Simulation summary

Ca2PI in R-3m, (11-20) surface, 17.2 Å film | r2SCAN+D3(BJ) | calculated band gap 1.71 eV